Computed values

| crystal | case | functional | remark | r(Si-H) at the TS, bond formed [Å] | r(Ge-H) at the TS, bond broken [Å] | r(Ge-Si) at the TS, bond broken [Å] | lower-bound estimate of the imaginary harmonic frequency at the transition state [cm-1] |
|---|---|---|---|---|---|---|---|
| H-terminated Si(111) with one H per top-layer Si atom | etch step (*Si)GeH3 → *SiH + GeH2(g) (GeH2 leaving), 1.15 nm² surface cell | r²SCAN+rVV10 | the saddle covers only part of the step | 1.79 | 1.71 | 2.44 | 219 |